Calculated properties

O2 Pb1 V1 [R3̄m, rhombohedral], +1% [11̄00] uniaxial strain by r²SCAN => net magnetic moment μ 0.46 μ_B/atom